Simulation summary

When CH2CHCHCH2/Ir(211) (A = 1.09 nm²) is calculated with RPBE//rev-vdW-DF2, the E_ads per adsorbate at 0.9 nm⁻² (average, negative = bound) is -2.25 eV, the E_ads per adsorbate at 1.8 nm⁻² (average, negative = bound) is -2.18 eV, the E_ads per adsorbate at 2.7 nm⁻² (average, negative = bound) is -1.61 eV and the E_ads per adsorbate at 3.7 nm⁻² (average, negative = bound) is -0.92 eV.
We ran CCSD(T)//PBE0-D3(BJ) on the gas-phase reaction SiF3(Me-amd) → SiF2(Me-amd) + F (Me-amd: N,N'-dimethylacetamidinato) and found that its BDE_298 is 677.1 kJ mol⁻¹.
When an O atom (neighbours Zn at 1.88 Å (which has 4 O), In at 2.15 Å (5 O), In at 2.19 Å (5 O)) in amorphous indium gallium zinc oxide with an atomic ratio of In:Ga:Zn = 2:1:1 (defect-free, melt-quenched sample 4, broadened by 1 eV, energy scale aligned to the experimental peak of ZnO) is calculated with r2SCAN with half a core hole (remark: such values missed their lab check; a learned potential made the glass), the onset energy of the oxygen K-edge NEXAFS spectrum at the 0.25 Mb level is 531.25 eV, the intensity-weighted mean energy of the O K-edge absorption (528–548 eV) is 538.23 eV, the O K-edge NEXAFS peak position (1st of 3) is 533.4 eV, the energy of the 2nd of 3 peaks in the O K-edge XANES is 537.7 eV and the O K-edge XAS peak energy E_peak (3rd of 3) is 540.8 eV.
We ran DFT (PBEsol) on the band of the umbrella of SiH3 bonded to Ge (one mode per cell) at the reacting site before the step SiH3* → SiH* + H2(g) (at two bonded surface atoms (Ge-SiH3 and Ge-H)) on otherwise hydrogen-terminated Si(110) surface (simulation cell of 1.3 nm²) and found that its harmonic frequency ω is 806 cm^-1.